First-principles data

- AlWO4 (No. 88): r²SCAN mass density 7.495 g/cm3, average nearest-neighbor distance 1.915 Å, a 9.107 Å, c-axis lattice parameter 5.874 Å [observed: AlWO4 (C2/m): density 7.69 g/cm³ (single crystal)]
- Ni2Co2Fe (No. 160), ε_biax = +0.75% in the (0001) plane: r²SCAN magnetization M 1.6 μB/atom
- Au6TaMg (No. 123): r²SCAN (remark: without LO-TO splitting) top zone-centre optical mode 207 1/cm
- TaSn2Al3Ca3O14 (No. 150): GGA-PBEsol V/N 13 A^3/atom
- C10H10Cl2ZnN6O2 (No. 2): r2SCAN+D3(BJ) formation energy -0.3 eV atom⁻¹
- Al2Hg2MgCa (No. 164): SevenNet-0 (machine-learned potential) (remark: without LO-TO splitting) top zone-centre optical mode 234 1/cm
- Na2SnBr4 (Cmmm): PET-OMat-S (machine-learned potential) lowest Γ-point phonon frequency excluding acoustic modes (imaginary reported as negative) 35.48 1/cm
- Al3Ga3In2N8 (No. 156): r²SCAN hole effective mass (harmonic mean over directions) 0.715 m0
- Co2BaSi (No. 194), ε_biax = -3.6% in the (0001) plane: HSE12 calculated E_gap 0.0 eV
- In2B2PAs3 (No. 8), ε_biax = +0.75% in the (010) plane: GGA-PBEsol elastic strain energy 1.191 meV atom⁻¹, average in-plane stress (σxx + σyy)/2 (tensile > 0) 1.359 GPa
- Pb2Co4Y2La (No. 12), fixed LaY2Co4Ga2 cell: GGA-PBEsol magnetization M 0.1 μB/atom
- ZrCaO3 (No. 38): HSE optical absorption threshold at 10 per micron 6.295 eV, reflectance R at λ = 589 nm 9.901 %, index of refraction n for 589 nm light 1.918, extinction coefficient at 589 nm 0.000, index of refraction n for 193 nm light 2.604, extinction coefficient at 193 nm 0.201 [observed: ZrCaO3 (orthorhombic perovskite, Pnma): refractive index 2.06 (at 589 nm, greatest principal value)]
- Ti2Ga3 (Cmcm): r²SCAN (remark: doubtful: it includes the strain energy of another functional's geometry) formation energy -0.4 eV atom⁻¹
- Ta2NbMoSe8 (Pmm2): r2SCAN+rVV10 formation energy -0.9 eV atom⁻¹
- NiAs-type MgTe: SCAN0 calculated E_gap 2.5 eV [observed: MgTe (phase not stated): band gap 3.5 eV (approximate value)]
- Sc4S3 (No. 65): OFR2 DOS near EF (about ±0.2 eV) 0.512 states/eV per atom
- AgCu2Au (No. 123): HSE elastic Debye temperature θD 220.8 K
- Pd3CoGe2 (No. 156): PET-OMat-S (machine-learned potential) V/N 15 A^3/atom
- CrPd9Au2 (I4/mmm): TPSS (remark: doubtful) magnetization M 0.3 μB/atom
- MgZnCo4S8 (F-43m), -1% biaxial strain in the (111) plane: GGA-PBEsol V/N 16 A^3/atom
- CuPtRhTi (No. 47): SG4 V/N 14 A^3/atom
- MnLaSbO6 (No. 149), ε_biax = -1% in the (0001) plane: HSE calculated E_gap 4.2 eV
- PbCd2SiAs4 (No. 121): r2SCAN+rVV10 (remark: doubtful: it includes the strain energy of another functional's geometry) formation energy -0.1 eV atom⁻¹
- Cd2Li2PSb (No. 160): LDA (remark: doubtful: it includes the strain energy of another functional's geometry) formation energy -0.4 eV atom⁻¹
- FeCu3C6N6 (P-31m), -1.5% biaxial strain in the (11-20) plane: PET-OMat-S (machine-learned potential) elastic strain energy 1.107 meV atom⁻¹, average in-plane stress (σxx + σyy)/2 (tensile > 0) -0.574 GPa
- Cu3Pt4 (No. 139), fixed Au4Cu3 cell: optPBE-vdW DOS near EF (about ±0.2 eV) 1.337 states/eV per atom
- C6H10Br2HgN2S4 (P-1), at 1.5 GPa: rVV10 electron effective mass m* 1.66 m0
- fluorite-type SiO2: HSE06+D3(BJ) calculated E_gap 3.6 eV [observed: SiO2 (phase not stated): band gap 9.0 eV (300 K)]
- GaCo3 (No. 139): GGA-PBEsol formation energy -0.1 eV atom⁻¹
- Cr2LuYO8 (No. 119), ferromagnetic order: r²SCAN DOS near EF (about ±0.4 eV) 0.358 states/eV per atom, spin polarisation in the vicinity of the Fermi level 99.95 %, maximum local spin moment 1.030 μB
- Ru4FeGa5 (P4/mmm): r²SCAN (remark: doubtful) spin polarisation in the vicinity of the Fermi level -21.88 %
- MgPd2O3 (C2/m), on the lattice of MgNi2O3: r²SCAN average nearest-neighbor distance 1.996 Å, average distance from the Pd site to its 6 nearest neighbors 2.163 Å